* LaFe3Ge2 (P63/mmc, #194): r²SCAN a 4.062 Å, cell length c 14.52 Å
* NaTlO2 (I41/amd, #141): r²SCAN a 4.805 Å, cell length c 9.303 Å, mass per unit volume 8.022 g/cm3, mean nearest-neighbour (NN) spacing 2.213 Å, shortest interatomic distance d_min 2.147 Å
* LaRh2Zn3 (P6/mmm, #191): PBEsol a 5.353 Å, cell length c 4.113 Å
* La2Co5B4 (Fmmm, #69), Pt replacing Co (PtCo) (site 1 of 3), site fraction 1/15: r²SCAN a 5.182 Å, b-axis length 9.749 Å, cell length c 10.62 Å, avg. dopant–NN distance (4 neighbors) 2.198 Å, lattice volume change on a per-atom basis 1.928 %
* thortveitite (Sc2Si2O7) (C2/m), V substituting for Sc, 1 in 8: HSE06 a 6.464 Å, b-axis length 8.486 Å, cell length c 4.677 Å, avg. dopant–NN distance (6 neighbors) 2.046 Å, lattice volume change on a per-atom basis -0.963 %
* ZrTi4Co (P4/mmm): r²SCAN a 2.986 Å, cell length c 11.34 Å, mass per unit volume 5.612 g/cm3, mean nearest-neighbour (NN) spacing 2.732 Å, shortest interatomic distance d_min 2.589 Å
* cubic yttrium(III) oxide (Ia-3, #206), Cd replacing Y (CdY) (site 1 of 2), site fraction 1/16: r²SCAN a 10.61 Å, avg. dopant–NN distance (6 neighbors) 2.315 Å, lattice volume change on a per-atom basis -0.064 %
* Mg2Cd2HgTe5 (Cm, #8), I replacing Te (ITe) (next to 2 Hg and 2 Mg), site fraction 1/15: r²SCAN a 8.046 Å, b-axis length 23.15 Å, cell length c 4.662 Å, avg. dopant–NN distance (4 neighbors) 3.087 Å, lattice volume change on a per-atom basis 1.989 %
* NaErO2 (R-3m, #166): PBEsol a 3.363 Å, cell length c 16.43 Å [lab value: a = 3.377, c = 16.573 Å (α-NaFeO2 type)]
* CsCu4S3 (P4/mmm, #123): r²SCAN a 3.942 Å, cell length c 9.705 Å [lab value: a = 3.975, c = 9.689 Å]
* MnNi6Ga (P4/mmm, #123), Cu replacing Ni (CuNi) (next to 4 Mn and 8 Ni), site fraction 1/24: r²SCAN a 3.566 Å, cell length c 7.018 Å, avg. dopant–NN distance (12 neighbors) 2.524 Å, lattice volume change on a per-atom basis 0.322 %
* Ta2O5 (Pbam): r²SCAN a 5.642 Å, b-axis length 12.02 Å, cell length c 3.569 Å, mass per unit volume 6.063 g/cm3, mean nearest-neighbour (NN) spacing 1.863 Å, avg. distance from Ta to its 5 NNs 1.927 Å [lab value: Ta2O5 (rhombic): density = 8.2 g/cm³]
* Fe3Al4 (C2/m, #12), Au replacing Fe (AuFe) (next to 8 Al and 4 Fe), 5.56% Au doping: PBEsol a 10.05 Å, b-axis length 7.531 Å, cell length c 7.678 Å, avg. dopant–NN distance (12 neighbors) 2.657 Å, lattice volume change on a per-atom basis 1.728 %
* Mg2La3Ag (C2/m, #12), Hf replacing La (HfLa) (next to 4 Ag, 6 La and 4 Mg), site fraction 1/12: r²SCAN a 5.552 Å, b-axis length 16.28 Å, cell length c 3.879 Å, avg. dopant–NN distance (14 neighbors) 3.414 Å, lattice volume change on a per-atom basis -3.039 %
* antimony tritelluride (Sb2Te3) (C2/m, #12): r²SCAN+D3(BJ) a 7.416 Å, b-axis length 4.277 Å, cell length c 10.63 Å, mass per unit volume 6.346 g/cm3, mean nearest-neighbour (NN) spacing 3.030 Å, avg. distance from Te to its 3 NNs 3.052 Å [lab value: Sb2Te3 (R-3m): density = 6.5 g/cm³ (300 K)]
* Hf5CuPb3 (P63/mcm), In substituting for Pb, 1 in 12: r²SCAN a 8.652 Å, cell length c 5.857 Å, avg. dopant–NN distance (13 neighbors) 3.192 Å, lattice volume change on a per-atom basis -0.151 %